With G0W0@r2SCAN + r2SCAN+rVV10 relaxation energies, we obtain for Pt incorporated on the Ge sublattice in ordered GeSe0.25S0.75 (P-1, triclinic) (an ordered alloy, on the 2i site with 2 S + 1 Se neighbours at a mean 2.48 Å) (remark: spin-orbit coupling matters here, and is left out; a charge may not be stable; less sure for a partly filled d or f shell; not converged with the cell's size; not checked against measurements) a (0/2-) charge transition level above the VBM of 0.82 eV.
With rev-vdW-DF2, we obtain for CHOH adsorbed on Ir(211) precovered with 1.6 (MeCp) per nm² (1.82 nm² cell) a Bader charge on the adsorbate (net) of -0.17 e, a work function shift upon adsorption of 0.05 eV and a maximum harmonic vibrational wavenumber of the adsorbate of 3341 cm⁻¹.